HSE06 predicts that triclinic CaMg2ZnBi2N6 [P1] (remark: doubtful: it includes the strain energy of another functional's geometry) has an energy relative to the composition-weighted average of CaMg3Bi2N6 and CaZn3Bi2N6 in their P1 forms of 2.355 meV atom⁻¹.